With GGA-PBE, we obtain for rhombohedral Fe₂Ni₃ (R3̄m) a lattice constant a of 2.511 Å and a lattice constant c of 30.99 Å.
With SevenNet-l3i5 (machine-learned potential), we obtain for cubic Co₂FeSi (Fm3̄m) a volume of 11.1 Å³/atom.
With LDA, we obtain for orthorhombic ordered CdS₀.₂₅Te₀.₇₅ (Pmm2) a volume of 30.6 Å³/atom.
Calculations on a neutral Ti vacancy (V(Ti)) (6-fold site) in hexagonal Ti₃C₂Si (P6₃/mmc) (48-atom cell) with r²SCAN yield a density of states within about 0.4 eV of the Fermi level of 0.260 states/eV per atom.